Calculated properties

At the B3LYP-D4/C-PCM level, the aqueous cleavage of the Si-C bond of Si(CH3)3-CH3 (a cluster model of a low-k organosilicate) by F⁻ (3 further explicit waters, etchant at 1 mol/L, direct path with no adduct) (remark: this method missed its lab check; B3LYP-D4 and ωB97M-V disagree, so the saddle may be misplaced) shows a Gibbs energy rise at 25 °C (between the two points that set ωB97M-V's barrier) of 223.7 kJ/mol.

At the B3LYP-D4/C-PCM level, the aqueous cleavage of the Si-O bond of Si(OH)3-OTi(OH)3 (a cluster model of a silicate of Ti) by water (3 further explicit waters, in pure water, associative path) (remark: this method missed its lab check; the metal has fewer neighbors than in many solids, so may react far more easily than its film; the metal may hold too few waters; forms with a further bridge, which can be much lower, were left out) shows a Gibbs energy rise at 25 °C (between the two points that set ωB97M-V's barrier) of 60.5 kJ/mol.

According to B3LYP-D4/C-PCM, the reaction in which water breaks the Ge-H bond of aqueous Ge(OH)<sub>3</sub>-H (microsolvated by 3 additional waters, in pure water, associative channel) (remark: this method missed its lab check; ωB97M-V's barriers for Ge and SiGe are far above those from measured etch rates) has a Gibbs energy rise at 25 °C (between the two points that set ωB97M-V's barrier) of 147.2 kJ/mol.

At the B3LYP-D4/C-PCM level, Si-C bond breaking by aqueous F⁻ etchant on SiC or SiCO (both represented by the Si(OH)<sub>3</sub>-CH<sub>2</sub>SiH<sub>3</sub> cluster) (6 extra explicit H2O, [etchant] = 1 M, associative pathway) (remark: this method missed its lab check) shows a Gibbs energy rise at 25 °C (between the two points that set ωB97M-V's barrier) of 162.0 kJ/mol.

At the B3LYP-D4/C-PCM level, the aqueous cleavage of the Si-C bond of Si(OH)3-CH2SiH3 (a cluster model of SiC or SiCO) by OH⁻ with N(CH3)4⁺ (extra explicit H2O: 3, etchant: 1 mol/L, preassociated, mechanism: associative) (remark: this method missed its lab check) shows a Gibbs energy rise at 25 °C (between the two points that set ωB97M-V's barrier) of 131.6 kJ/mol.

At the B3LYP-D4/C-PCM level, the aqueous oxidation of the Ga-As bond of Ga(OH)2(H2O)-AsH2 (a cluster model of GaAs) by H2O2 with H3O⁺ (3 further explicit waters, etchant at 1 mol/L, its parts already together, multistep oxidation) (remark: this method missed its lab check; B3LYP-D4 and ωB97M-V disagree, so the saddle may be misplaced; the metal has fewer neighbors than in many solids, so may react far more easily than its film; the metal may hold too few waters; ωB97M-V's barriers on metals are below measured ones) shows a Gibbs energy rise at 25 °C (between the two points that set ωB97M-V's barrier) of 87.4 kJ/mol.

According to B3LYP-D4/C-PCM, Si–O bond cleavage in Si(OH)<sub>3</sub>-OSiH<sub>3</sub> (a cluster model of SiO<sub>2</sub>) by OH⁻ in aqueous solution (no further explicit waters, etchant at 1 mol/L, associative path) (remark: this method missed its lab check; with so few waters the separated reactants lie too high, so the etchant seems too reactive) has a Gibbs energy rise at 25 °C (between the two points that set ωB97M-V's barrier) of 67.3 kJ/mol.

According to B3LYP-D4/C-PCM, aqueous Si–Cl bond breaking by H2O with NH<sub>3</sub> as promoter in Si(SiH<sub>3</sub>)<sub>3</sub>–Cl (cluster model for Si following halogen-based etching) (3 extra explicit H2O, [etchant] = 1 M, associative pathway) (remark: this method missed its lab check; rough, as its top isn't a saddle) has a Gibbs energy rise at 25 °C (between the two points that set ωB97M-V's barrier) of 38.7 kJ/mol.

According to B3LYP-D4/C-PCM, the aqueous cleavage of the Si-N bond of Si(NHSiH3)2(OH)-NHSiH3 (a cluster model of silicon nitride) by NH2OH (by its O) (3 extra explicit H2O, [etchant] = 1 M, associative pathway) (remark: this method missed its lab check; ωB97M-V's Si-N barriers are far below those from measured etch rates) has a Gibbs energy rise at 25 °C (between the two points that set ωB97M-V's barrier) of 73.4 kJ/mol.

At the B3LYP-D4/C-PCM level, the aqueous cleavage of the B-N bond of B(OH)2-NHB(NH2)2 (a cluster model of boron nitride) by OH⁻ (3 extra explicit H2O, [etchant] = 1 M, associative pathway) (remark: this method missed its lab check) shows a Gibbs energy rise at 25 °C (between the two points that set ωB97M-V's barrier) of 66.8 kJ/mol.

At the B3LYP-D4/C-PCM level, Y-O bond breaking by H<sub>3</sub>PO<sub>4</sub>(aq) in Y<sub>2</sub>O<sub>3</sub> modeled as an Y(OH)<sub>2</sub>(H<sub>2</sub>O)-OY(OH)<sub>2</sub>(H<sub>2</sub>O) cluster (microsolvated by 3 extra waters, 1 mol/L etchant, metal binds the entering ligand first) (remark: this method missed its lab check; the metal has fewer neighbors than in many solids, so may react far more easily than its film; the metal may hold too few waters; ωB97M-V's barriers on metals are below measured ones; forms with a further bridge, which can be much lower, were left out) shows a Gibbs energy rise at 25 °C (between the two points that set ωB97M-V's barrier) of 48.4 kJ/mol.

At the B3LYP-D4/C-PCM level, the aqueous oxidation of the Si-H bond of Si(OSiH3)3-H (a cluster model of silicon's native oxide) by H2O2 with NH3 (3 extra explicit H2O, preassociated etchant at 1 mol/L, multistep oxidation) (remark: this method missed its lab check) shows a Gibbs energy rise at 25 °C (between the two points that set ωB97M-V's barrier) of 79.0 kJ/mol.